- BiSnO<sub>2</sub>Br in Fmm2, orthorhombic: MACE-MPA-0 (machine-learned potential) Hill shear modulus 20.56 GPa, E<sub>VRH</sub> 54.15 GPa, highest Γ-point phonon frequency of the simulation cell 465.4 cm⁻¹, Poisson's ratio (Voigt–Reuss–Hill average) 0.317, polycrystalline longitudinal sound velocity 3.295 km/s, S-wave velocity of the polycrystalline material 1.705 km/s
- Ca3AsClBr2 in P4/mmm, Se substituting for As, 1 in 4: PET-OMat-S+D3(BJ) (machine-learned potential) energy of substitution -0.85 eV
- In<sub>2</sub>SnTeO<sub>8</sub> in Cmmm, orthorhombic, point defect Al<sub>Sn</sub>, on 1 of 4 sublattice sites: r2SCAN meta-GGA calculated widest gap in the density of states around E<sub>F</sub> 1.351 eV, calculated highest occupied to lowest unoccupied eigenvalue gap 0.041 eV
- Sc<sub>2</sub>Cu<sub>2</sub>Zn<sub>3</sub> in C2/m, monoclinic, (100) surface, film 4.2 angstroms in thickness: HSE06 hybrid DFT (remark: doubtful: it includes the strain energy of another functional's geometry) surface energy per unit area 1.33 J/m²
- monoclinic AlGeLaO5 in C2/c, neutral vacant La site, 32-atom host supercell, chemical potentials taken from the elemental phases: r2SCAN+rVV10 defect formation energy 13.68 eV
- WMoRu<sub>4</sub>Ir<sub>2</sub> in Amm2, orthorhombic, point defect Ru<sub>Ir</sub><sup>0</sup>, 32-atom cell, chemical potentials of the pure elements: r2SCAN+SOC (remark: doubtful: it includes the strain energy of another functional's geometry) defect formation energy 0.61 eV
- Mo4C3Si in Pmm2: r2SCAN+SOC electronic density of states near the Fermi level (within about 0.4 eV) 0.343 states/eV per atom
- SnSi<sub>3</sub> in Imm2, orthorhombic, (010) surface, H-terminated 6.6 Å slab: N12-SX VBM depth below vacuum 4.74 eV
- rock-salt NaCl in Fm-3m, cubic, (001) surface, film 14.0 angstroms in thickness: HSE06@PBE VBM depth below vacuum 7.72 eV [experiment: NaCl (Fm-3m): ionisation energy = 9 eV]
- InGa<sub>4</sub>Bi in F-43m, cubic: N12 (remark: doubtful: it includes the strain energy of another functional's geometry) ΔE<sub>f</sub> -0.03 eV per atom
- Sc2SbSe in R-3m: MACE-MPA-0 (machine-learned potential) compression modulus 65 GPa
- Pd<sub>7</sub>ZnAs<sub>2</sub>Te<sub>2</sub> in I4/mmm, tetragonal, point defect Te<sub>As</sub><sup>0</sup>, supercell of 24 atoms: r2SCAN meta-GGA electronic density of states near the Fermi level (within about 0.4 eV) 0.389 states/eV per atom
- PbSnS<sub>2</sub> in P-1, triclinic, point defect Sb<sub>Sn</sub>, on 1 of 8 sublattice sites: AM05 calculated highest occupied to lowest unoccupied eigenvalue gap 0.000 eV
- Ag<sub>5</sub>In<sub>4</sub> in P-1, triclinic, point defect Ag<sub>In</sub><sup>0</sup> (next to 9 Ag and 3 In), 36-atom supercell, In-rich conditions: DFT (PBEsol) defect formation energy -0.06 eV
- Hf3Se2 in I4/mmm, sheet, 1 layer: MS0 (remark: doubtful) work function 3.85 eV
- Ta<sub>2</sub>TiSi<sub>3</sub>C<sub>6</sub> in P3m1, trigonal, point defect Va<sub>Si</sub><sup>0</sup> (site 1 of 3), 36-atom cell, chemical potentials of the pure elements: PET-OMat-S (machine-learned potential) defect formation energy 5.34 eV
- Zn2ZrGe2 in Cmcm, (001) surface, 9.5 Å film: SG4 electronic density of states near the Fermi level (within about 0.2 eV) 0.468 states/eV per atom
- Ag<sub>8</sub>CuIn<sub>3</sub> in P3m1, trigonal, point defect Va<sub>Ag</sub><sup>0</sup> (site 6 of 8), supercell of 48 atoms: r2SCAN meta-GGA (remark: doubtful: the cells may differ in a second way, such as a distortion that only some of them made, so their differences needn't come from the stated change) electronic density of states near the Fermi level (within about 0.4 eV) 0.289 states/eV per atom
- PtCoMn<sub>4</sub> in P2<sub>1</sub>/m, monoclinic: PET-OMat-S (machine-learned potential) ΔE<sub>f</sub> -0.05 eV per atom
- Zr<sub>3</sub>Fe<sub>2</sub>Cu in P4/mmm, tetragonal, (110) surface, film 8.8 angstroms in thickness: PET-OMat-S (machine-learned potential) surface energy per unit area 1.54 J/m²
- Sr<sub>2</sub>AlO<sub>4</sub> in I4/mmm, tetragonal: HISS electronic density of states near the Fermi level (within about 0.2 eV) 0.766 states/eV per atom
- Cs<sub>4</sub>CaF<sub>5</sub> in I4/m, tetragonal: DFT-LDA electronic density of states near the Fermi level (within about 0.2 eV) 0.140 states/eV per atom
- Ag2Zn7 in P-31m, Ni substituting for Ag, 1 in 6: DFT-LDA electronic density of states near the Fermi level (within about 0.4 eV) 0.287 states/eV per atom
- Sr<sub>2</sub>Ag in I4/mcm, tetragonal, (101) surface, film 15.8 angstroms in thickness: r2SCAN meta-GGA (remark: doubtful) electronic density of states near the Fermi level (within about 0.2 eV) 0.771 states/eV per atom
- Ti<sub>6</sub>Rh<sub>7</sub>Al<sub>16</sub> in Fm-3m, cubic, point defect Zr<sub>Ti</sub>, on 1 of 6 sublattice sites: r2SCAN meta-GGA length of lattice vector a 12.08 Å, average distance from the dopant site to its 16 nearest neighbors 3.069 Å, ΔV/V (per-atom volumes) 0.932 %
- Ba<sub>2</sub>InO<sub>3</sub>Cl in P4/nmm, tetragonal, (100) surface, film 10.5 angstroms in thickness: r2SCAN+D3(BJ)+SOC (remark: doubtful: it includes the strain energy of another functional's geometry) surface energy per unit area 0.92 J/m²
- ScCu2O4 in C2/c, La substituting for Sc, 1 in 4: r2SCAN+D3(BJ)-ATM (remark: doubtful: the cells may differ in a second way, such as a distortion that only some of them made, so their differences needn't come from the stated change) electronic density of states near the Fermi level (within about 0.4 eV) 0.178 states/eV per atom, spin polarization around the Fermi energy 51.73 %, maximum local spin moment 0.569 μ_B
- MnGeSe4 in P2/m, sheet, 1 layer: r2SCAN+rVV10 mean distance to the closest neighbouring atom 2.487 Å, thickness between the outermost atoms 2.921 Å, length of lattice vector a 3.510 Å, unit-cell parameter b 6.238 Å
- BaBi<sub>2</sub>F<sub>12</sub> in P-1, triclinic, point defect Va<sub>F</sub><sup>0</sup> (site 3 of 6), supercell of 30 atoms: r2SCAN+D3(BJ) total spin moment m<sub>s</sub> of the cell 1 μ_B, maximum local spin moment 0.244 μ_B
- IrPTe in Pbca, orthorhombic, (001) surface, film 6.1 angstroms in thickness: HSE06+BSE E<sub>B</sub> of the lowest-lying direct exciton 0.383 eV
- Ca<sub>2</sub>Pt<sub>4</sub>Ga<sub>3</sub>Al in P-4m2, tetragonal, point defect Va<sub>Ca</sub><sup>0</sup>, supercell of 30 atoms: HSEsol electronic density of states near the Fermi level (within about 0.4 eV) 0.338 states/eV per atom
- IrPtCo<sub>6</sub>Si<sub>4</sub> in Pm, monoclinic: MACE-MPA-0 (machine-learned potential) compression modulus 239 GPa